{"compound": "Si8C3Ge5", "space_group": "Cm", "system": "+2.4% biaxial strain in the (001) plane", "method": "PET-OMat-S (machine-learned potential)", "volume [Å³/atom]": 17.6}